* monoclinic HfO2 [P21/c], In on Hf's site next to a vacancy of O, on the O site with 3 Hf neighbours at a mean 2.08 Å, net spin 0 μB at charge -1 and 1 μB at charge -2: HISS (remark: the host also self-traps holes; such values missed their lab check) classical (Franck-Condon) emission energy for radiative hole capture at charge -2 5.27 eV
* gaseous Bi(NMe2)3⁻, doublet, anion of: tris(dimethylamido)bismuth: ωB97X-D3(BJ) Hirshfeld atomic charge of Bi 0.31 e, least positive Hirshfeld partial charge on a dimethylamido (NMe2) ligand -0.49 e, maximum dimethylamido ligand charge (Hirshfeld) -0.35 e, Hirshfeld spin population ρ_spin(Bi) 0.67, lowest integrated Hirshfeld spin density on a dimethylamido (NMe2) ligand 0.07, maximum integrated Hirshfeld spin density on one dimethylamino group 0.16
* atomic N adsorbed on bare α-quartz SiO2(0001), closed by siloxane bridges, coverage 0.70 per nm²: r2SCAN+rVV10 (remark: not checked against measurements; at best metastable, as a reacted form is lower in r2SCAN+rVV10) adsorbate binding energy Eb (more negative = stronger binding) -0.07 eV, adsorption energy relative to ½ N2 4.73 eV
* OH-terminated amorphous Al2O3 (7.2 OH nm⁻²), C atom (bonded to 3 H and C; C-C 1.48 Å) of intact adsorbed acetone, areal coverage of 0.90 per square nanometer: HSE06 ΔSCF on r2SCAN+rVV10 geometries (remark: not checked against measurements; one small patch, and a learned potential made the glass; the surface is metastable, as it has a lower form) core-level C 1s binding-energy shift (relative to C bonded to 3 H and C in gaseous acetone) -0.36 eV
* 4H-SiC [P63mc], Cl on C's site next to interstitial H, 4H polytype, charge +2, Cs symmetry, local vibrational mode: the 3rd highest of 3, a bend or wag of H across its bond to Si: r²SCAN (remark: the structure may be metastable in r2SCAN) fraction of the mode's kinetic energy localized on the defect's H atom 0.93, vibration angle of the defect's H atom with respect to the c-axis 21 degrees
* rutile TiO2 with 2 Ti replaced by Sc and 1 oxygen vacancy in a supercell of 8 formula units, most stable configuration found, (101)-oriented film pseudomorphic on SnO2, P1 symmetry, axes of the ideal rutile cell: PBEsol on r2SCAN+rVV10 geometries (remark: not checked against measurements) mean Ti Born charge Z* parallel to a 5.21 e, average Born dynamical charge of Ti along b 5.24 e, average Born effective charge of Ti along the c axis 6.13 e, mean Sc Born charge Z* parallel to a 4.05 e, average Born dynamical charge of Sc along b 4.08 e, average Born effective charge of Sc along the c axis 5.01 e
* aqueous cleavage of the Si-O bond of Si(OH)3-OH by NH2OH (by its O), 3 added explicit waters, c(etchant) = 1 mol/L, associative path instead of the lowest path located: DLPNO-CCSD(T)/CBS//B3LYP-D4 plus ωB97M-V/SMD solvation (remark: this method missed its lab check; a structure keeps a stray imaginary mode) overall free-energy barrier ΔG‡ (25 °C, largest climb from the reactants or any earlier minimum) 80.6 kJ/mol
* gas-phase dissociation IrMeCl3⁺ → IrCl3⁺ + CH3: ωB97M-V//ωB97X-D3(BJ) (remark: not checked against measurements; a ground state's spin is unsure) dissociation energy at 0 K 2.86 eV
* Si [Fd-3m, #227], N_Si at the extrinsic Frank partial, Burgers vector 1/3⟨111⟩, line along ⟨110⟩, fault plane (111), core structure: 5/7 ring, with every atom fourfold, one defect per 15.4 Å of line: HSE06 on r2SCAN geometries (remark: not checked against measurements) thermodynamically stable defect charge state at the core, midgap Fermi level 0.00 e, lowest-formation-energy charge state in the bulk crystal, EF at midgap 0.00 e, Fermi level above the bulk VBM at which the defect at the core changes between charge states +1 and 0 0.26 eV, charge transition level ε(+1/0) in the bulk, relative to the VBM 0.45 eV, charge transition level ε(0/-1) in the bulk, relative to the VBM 0.94 eV
* amorphous Si3N4 with 4.3 NH2 and 4.3 NH per nm², reaction N-H* + Ru(EtCp)2 → N-Ru(EtCp)* + EtCpH (Ru(EtCp)2 = bis(ethylcyclopentadienyl)ruthenium) at a full inhibitor layer of CF3COOH (bound by CF3COOH + NH2* → C2O2F3* + NH3; 3.4 per nm²), 1.16 nm² cell: HSE06-D3(BJ)//r2SCAN+rVV10 (remark: not checked against measurements; its edge-sharing tetrahedra may be unusually reactive; one patch of a glass that a learned potential made; the slab has a lower form) ΔETS (vs. separated reactants) 3.86 eV, activation energy Ea referenced to the adsorbed state 4.44 eV, change in transition-state energy due to the inhibitor (inhibited − uninhibited, most favorable site on each) 2.18 eV, reaction energy to the adsorbed products, relative to the separated reactants 2.64 eV, overall reaction energy, separated reactants to separated products 2.98 eV
* gas-phase dissociative electron attachment e⁻ + Sn(acac)2 → Sn(acac)⁻ + acac, acac: acetylacetonato: ωB97M-V//ωB97X-D3(BJ) (remark: not checked against measurements; a ground state's spin is unsure) reaction threshold energy from thermochemistry at 0 K 3.22 eV
* zinc-blende InAs, Mg_i, chemical potentials referenced to the elemental phases: rev-vdW-DF2 with HSE06 band edges (remark: a lower state may be missing; not checked against measurements) defect formation energy E^f for a mid-gap Fermi level -0.39 eV, favoured charge state with the Fermi energy at the middle of the band gap 2 e
* interfacial Al in the Cu(111)/Ta-TaN(0001) coincidence interface (Ta-terminated TaN, WC structure type), solute coverage 1 atom per 0.66 nm², 4:3 coincidence cell, 30° rotation, TaN strained -0.6% and -0.6%: GGA-PBEsol (remark: not checked against measurements; an idealized interface, with no sites tried inside the TaN) E_seg at the most favorable segregation site, relative to a substitutional site in bulk Cu (negative if bound) -0.10 eV
* melt-quenched amorphous InGaZnO4 (quench rate 3 K/ps), In atom (bonded to 6 O; 2.81 Å from the defect) at an O vacancy holding two H (charge +2; as one H on metal and a hydroxyl; the missing O was bonded to 3 In and 1 Zn; nearest metals In at 2.1 Å, In at 2.1 Å, In at 2.6 Å, Zn at 2.7 Å and Ga at 3.2 Å): HSE06 on r2SCAN geometries (remark: such values missed their lab check, which had only other elements; a learned potential made the glass) QCC C_Q for In-115 174 MHz
* amorphous Ta2O5 surface with an OH density of 4.7 nm⁻², reaction MoOF4 → MoOF3* + F*, supercell area 1.27 nm², p_gas = 10 Pa: transition-state theory on ωB97M-V//r2SCAN+rVV10 (remark: r2SCAN+rVV10 missed its lab check on sticking probabilities; includes a surface proton's move; one patch of a glass that a learned potential made; the product can fall back, so it assumes a further step that takes 1 s; the slab has a lower form; with estimated vibrations) log10 of the net rate per site in s⁻¹ at 150 °C, ignoring competing reactions -3.9, log10 of the net rate per site in s⁻¹ at 250 °C, ignoring competing reactions -3.1, log10 of the net rate per site in s⁻¹ at 350 °C, ignoring competing reactions -3.6, log10 of the net rate per site in s⁻¹ at 450 °C, ignoring competing reactions -4.9
* pair of neutral Rb and W atoms in vacuum, pair energy minus the sum of the isolated-atom energies, lowest state found: scalar-relativistic CCSD(T) (remark: not checked against measurements; lacks spin-orbit coupling, which matters here) interatomic potential energy U(r) at r = 1.8 Å 8.834 eV, interatomic potential energy U(r) at r = 2 Å 3.861 eV, interatomic potential energy U(r) at r = 2.2 Å 1.542 eV
* amorphous phase of Si4O5N2, reaction Si-O + NH3 → Si-NH2 + H-O of one molecule with one Si-O bond, single reaction site chosen for low ETS and low E_product, 1.67 Å bond, first shell of attacked Si: 3 O and 1 N, of leaving O: 2 Si, θ(Si–O–Si) = 91°: r2SCAN on r2SCAN+rVV10 geometries (remark: barely checked against measurements; a learned potential made the glass; other bonds change too; probably about 0.2 eV too low, to judge by coupled cluster on molecules; the highest of 2 saddles; the molecule is no longer intact at the start) transition-state energy above the molecule's lowest state beside the bond 0.93 eV
* amorphous mixed oxide of indium, gallium and zinc in the atomic proportions 2:1:1, In atom (bonded to 6 O; 3.84 Å from the defect) at an O vacancy holding one H (charge -1; as H on metal; the missing O was bonded to 1 In, 1 Ga and 1 Zn; nearest metals Zn at 1.9 Å, In at 2.2 Å, Ga at 2.4 Å, Ga at 3.0 Å and Ga at 3.4 Å): r²SCAN (remark: not checked against measurements; a learned potential made the glass; metals trap two of the electrons, and in HSE06 such forms are almost never as stable as charge +1; includes a lasting rearrangement of the glass; without the cell's charged background, about 0.2 eV higher per unit of positive charge; with the core hole its sign may differ) In 1s BE shift (initial state only) vs. mean In BE of the defect-free film -0.16 eV, initial-state In 1s core-level shift (CLS) from the same atom's binding energy in the pristine structure -0.35 eV
* rock-salt SnP, r²SCAN geometry: r2SCAN + spin-orbit coupling + Boltzmann transport with a constant relaxation time (remark: the same calculation in r2SCAN missed its lab check on Hall coefficients for a constant mean free path) weak-field ordinary Hall coefficient at 295 K -1.90 ×10⁻¹⁰ m³/C
* c-BAs, interstitial H diffusion, path: the lowest for long-range travel, charge +1: GGA-PBEsol (remark: not checked against measurements) migration energy ΔEm 0.56 eV, activation volume for migration (positive when the barrier increases with pressure) -3.3 Å³, strain derivative of the migration barrier for biaxial strain in the (001) plane (tensile positive), minimum over orientations 39 meV/%, maximum ∂Em/∂ε_biax over orientations, (001) plane, tensile strain positive 52 meV/%, minimum strain derivative of the migration barrier over orientations, uniaxial stress along [110] (tensile strain positive) 7 meV/%, highest change in migration barrier per unit tensile strain over all orientations, uniaxial stress along [110] 44 meV/%
* pair of neutral Y and Pb atoms in vacuum, pair energy minus the sum of the isolated-atom energies, lowest state found: scalar-relativistic Hartree-Fock (remark: not checked against measurements; lacks spin-orbit coupling, which matters here) interatomic potential energy U(r) at r = 1.8 Å 15.05 eV, interatomic potential energy U(r) at r = 2 Å 7.236 eV, interatomic potential energy U(r) at r = 2.2 Å 3.458 eV, interatomic potential energy U(r) at r = 2.4 Å 0.884 eV, interatomic potential energy U(r) at r = 2.6 Å -0.499 eV
* homoepitaxial Al adatom on fcc Al(210), bulk-terminated surface: GGA-PBEsol (remark: the same calculation in r2SCAN missed its lab check; this ideal face wouldn't be stable in equilibrium) migration energy along [001] 0.56 eV, migration barrier across [001] 0.80 eV
* wurtzite GaN [P63mc], Co on Ga's site, net spin 5 μB at charge +1 and 4 μB at charge 0: r²SCAN (remark: such energies were too low in their lab check) vertical emission energy for radiative electron capture at charge state +1 1.87 eV, vertical optical transition energy for hole ionization at q = +1 0.50 eV
* elementary step CCCCC* → CCCC* + C* on CoSi(100) with mixed Co/Si termination: optB88-vdW//rev-vdW-DF2 (remark: the same calculation in rev-vdW-DF2 missed its lab check; the saddle has no imaginary mode on a rigid slab; the barrier may be too low, as DFT didn't follow the whole path) barrier height from the adsorbed reactant to the transition state 1.54 eV
* gaseous TiHCl3⁻, doublet, anion of: trichlorohydridotitanium: ωB97X-D3(BJ) largest Cl–Ti–H bond angle 108 degrees
* an O vacancy with added 2 F near the interface of amorphous HfO2 on amorphous InGaZnO4, 0.0 Å into the amorphous HfO2 from interface 1: HISS (remark: one site in one model; includes a wider rearrangement of the stack; a lower structure may be missing; not checked against measurements) binding energy of 2 F relative to free atoms (positive = bound), in charge state +2 before and after 5.86 eV, passivation energy gain relative to 2 free F atoms (positive = bound), for the Fermi level at EV in a-InGaZnO4 5.86 eV, binding energy against dissociation into 2 free F atoms (positive = bound), at EF = EV + Eg/2 of amorphous InGaZnO4 5.86 eV, −ΔE for the capture of 2 free F atoms, EF at the CBM of a-InGaZnO4 8.65 eV
* cubic Y2O3 [Ia-3, #206], Sb_Y, charge -2, on the Y site with 6 O at 2.25 to 2.33 Å, atom: O with 1 Sb at 2.11 Å and 3 Y at 2.20 to 2.32 Å, 2.1 Å from the defect: HSE06 ΔSCF on r2SCAN geometries (remark: such values missed their lab check) ΔBE(O 1s) vs. defect-free bulk -0.32 eV
* elementary step CH2CCO* + * → CH2C* + CO* on Rh(111): optB88-vdW//rev-vdW-DF2 (remark: the same calculation in rev-vdW-DF2 missed its lab check) barrier height from the adsorbed reactant to the transition state 0.22 eV, transition-state energy relative to the gas-phase reactant -2.77 eV
* aqueous reaction HCl + [Si(OH)3(OAl(OH)3)]⁻ → Si(OH)4 + [AlCl(OH)3]⁻, 1 M undissociated species in pure water, implicit solvent only: DLPNO-CCSD(T)/CBS//B3LYP-D4 plus ωB97M-V/SMD solvation (remark: checked against only a few measurements) reaction Gibbs energy ΔrG at 25 °C -27.1 kJ/mol
* gaseous LuBr3, name: lutetium tribromide: ωB97M-V//ωB97X-D3(BJ) Lu 6s weight in the excess-electron MO of the relaxed anion 47 %, Lu 5d weight in the excess-electron MO of the relaxed anion 23 %, Br 4p weight in the excess-electron MO of the relaxed anion 6 %, excess-electron orbital weight outside the occupied free-atom shells (relaxed anion) 23 %, rms radius of the added electron's orbital at the anion equilibrium geometry 2.1 angstrom
* Ti5Si3 [P63/mcm, #193], O bound to the Ti vacancy, lowest in energy of the symmetry-distinct Ti sites, O–Ti coordination number 5: r²SCAN (remark: rough, from a coarse k-mesh) V_rel -2.1 Å³
* Os [P63/mmc, #194], free-standing (0001) nanofilm (thickness 4.97 nm), 23-atomic-layer film with current flowing along [11-20] at 300 K: RPBE on rescaled r2SCAN geometries (remark: not checked against measurements) ballistic Landauer conductance per width 78.2 G₀/nm, ballistic conductance per unit cross-sectional area 1.21 ×10¹⁵ S/m², ballistic conductance per area normalized to the bulk value 1.03, relative conductivity σ/σ_bulk (constant-τ approximation, same τ for both) 0.972